Compound; System; Theory; Remark; Result; experimental value
chalcopyrite AgInTe2 (110) grown on triclinic Te3SeO8 (001); -; r²SCAN+rVV10 with HSE06 band edges; -; "valence band discontinuity ΔEv (positive if higher in AgInTe2) 2.48 eV; conduction band discontinuity ΔEc (positive if higher in AgInTe2) -0.64 eV"; -
RhSi on ZnSe(001); -; DFT-r2SCAN; -; interfacial energy 1.57 J/m2; -
C49-TiSi2/GaP (100); -; r²SCAN with HSE06 band edges; "this method failed a lab check: a barrier's change between two contacts on one III–V crystal; this method failed a lab check: a barrier's change between two nitrides or other such compounds on Si or Ge"; "φBn 1.27 eV; φBp 0.97 eV"; -
rutile-type IrO2 (110)/cubic SrO (100); -; r²SCAN+rVV10; -; "shortest film–substrate distance 1.94 Å; interfacial dipole shift 2.79 eV"; -
cubic BaF2 (110)/cubic Fe (110); -; r²SCAN+rVV10; this method missed its lab check; "bulk static dielectric constant of the film material along the film normal 7.33; bulk-crystal electronic permittivity of the film material in the film's out-of-plane direction 2.30"; -
Fm-3m Au(111) on Pnma SrCaGe(100); -; r²SCAN+rVV10 with HSE06 band edges; this method failed a lab check: a barrier's change between two metals on one substrate; "φBn 0.74 eV; φBp 0.12 eV"; -
Ru2Si/InGaP2 (110); -; r²SCAN with HSE06 band edges; "this method failed a lab check: a barrier's change between two contacts on one III–V crystal; this method failed a lab check: a barrier's change between two nitrides or other such compounds on Si or Ge"; "φBn 0.55 eV; φBp 1.18 eV"; -
tetragonal CdGeAs2 (101) grown on tetragonal CuInSe2 (101), fit 2; -; r²SCAN+rVV10 with dielectric-dependent hybrid r²SCAN band edges; this method missed its lab check; "valence band discontinuity ΔEv (positive if higher in CdGeAs2) 0.61 eV; conduction band discontinuity ΔEc (positive if higher in CdGeAs2) 0.29 eV"; -
δ-TaNi3 (010)/1T-PtTe2 (0001); -; r²SCAN+rVV10; -; "W_sep 2.18 J/m2; shortest film–substrate distance 2.35 Å; CPD 0.31 eV"; -
P63mc GaN(11-20) on P63mc InN(10-10); -; r²SCAN+rVV10 with HSE06 band edges; -; "valence band discontinuity ΔEv (positive if higher in GaN) -0.70 eV; conduction band discontinuity ΔEc (positive if higher in GaN) 1.81 eV"; "the interface of GaN with InN: conduction band offset = 1.68 eV (in size, on n-type GaN); the interface of GaN with InN (wurtzite): valence band offset = 1.05 eV (InN's edge is the higher, corrected for strain-induced piezoelectric fields)"
Nb (110)/Ta3N5 (110); -; r²SCAN+rVV10; -; equilibrium interface separation deq 1.32 Å; -
orthorhombic Pd7Se4 (010)/bixbyite Lu2O3 (110); -; r²SCAN+rVV10; this method failed a lab check: work of separation; W_sep 1.55 J/m2; -
Sc0.6Tb0.4O1.5 on top of Si; -; dielectric-dependent PBE0; "a learned potential made the glass; this method failed its lab check; 4f levels left out"; computed forbidden gap width of the dielectric 5.609 eV; -
B_Si substitutional impurity at the PdSi(001)∥Si(111) interface; 1.3 × 10¹⁴ atoms per square centimeter; DFT-r2SCAN; "an idealized interface; this method failed its lab check"; "segregation energy from bulk Si -0.48 eV; segregation energy from bulk PdSi -1.12 eV; site energy inside PdSi with respect to that inside Si 0.64 eV"; -
P63mc CdSe(10-10) on P21/c ZrO2(11-1); -; r²SCAN+rVV10; -; "W_sep 0.67 J/m2; shortest film–substrate distance 2.36 Å; interfacial dipole shift 0.69 eV"; -
3C-Ag (111)/orthorhombic K2Se3 (110); -; r²SCAN+rVV10; this method failed a lab check: work of separation; W_sep 0.56 J/m2; -
Pnma Ru2Si(100) on R-3 SbI3(01-12); -; r²SCAN+rVV10; -; "shortest film–substrate distance 2.64 Å; interfacial dipole shift -0.41 eV"; -
Pmc21 AlInN2(100) [wurtzite (11-20)] on Pca21 CoAsS(010); -; r²SCAN+rVV10 with HSE06 band edges; -; "valence band discontinuity ΔEv (positive if higher in AlInN2) -0.83 eV; conduction band discontinuity ΔEc (positive if higher in AlInN2) -0.10 eV"; -
HfO2–InIr interface; -; DFT-r2SCAN; a learned potential made the glass; "vacuum work function of the separated metal slab 4.095 eV; unrelaxed work of adhesion 0.814 J/m2"; -
NbO/Si (111); -; DFT-r2SCAN; -; interfacial energy -0.74 J/m2; -
HfSiO4–Zr3Nb interface; -; DFT-r2SCAN; a learned potential made the glass; "vacuum work function of the separated metal slab 3.286 eV; unrelaxed work of adhesion 2.818 J/m2"; -
F-43m BN(110) on monolayer HfS2; -; r²SCAN+rVV10; "an idealized interface; this method failed its lab check"; "inverse interface capacitance (electronic response only) 12.1 m²/F; interface contribution to EOT (frozen ions) 4.2 Å"; -
HfRh3/GaN (000-1); -; DFT-r2SCAN; -; interfacial energy 0.64 J/m2; -
Pna21 MgGeN2(010) on P21/c Mg3P2O8(011); -; r²SCAN+rVV10; -; "W_sep 0.84 J/m2; shortest film–substrate distance 1.94 Å; interfacial dipole shift -0.63 eV"; -